{"formula": "barium silver neptunium bromide (BaAg₂NpBr₈)", "sg": "P1̄", "xc": "r2SCAN+U", "4d orbital population per Ag atom (occupied states)": 9.9, "normalized first moment of the occupied Ag 4d projected density of states about the VBM [eV]": -2.15, "5p orbital population per Ba atom (occupied states)": 6.0, "normalized first moment of the occupied Ba 5p projected density of states about the VBM [eV]": -12.36, "6d orbital population per Np atom (occupied states)": 2.2, "5f orbital population per Np atom (occupied states)": 3.8}
{"formula": "MnSeO₄·5H₂O", "sg": "P1̄", "xc": "r2SCAN+U+rVV10 shifted to the HSE06 gap", "refractive index n for 589 nm light polarised at 37° to the c axis": 1.58, "n (λ = 589 nm, E at 52° to b)": 1.59, "refractive index at 589 nm in a direction 52° from the a axis": 1.60}